| crystal | case | theory | remark | free-surface segregation energy from its most stable form, off the lattice sites beside an empty Si site, in bulk TiSi2 (negative if bound) (solute on the Ru fracture surface) [eV] |
|---|---|---|---|---|
| carbon substituted on a Si site at the CSL interface between C54-type TiSi2(001) and Ru(0001) | 1 solute atom per 0.79 nm², 1:3 surface cell match, 29.9° rotation, Ru strained by 2% and 1.4%, a < b < c setting | r2SCAN | not checked against measurements; an idealized interface, with no sites tried inside the Ru; may depend strongly on the coverage; the conductor would break within itself first | -2.50 |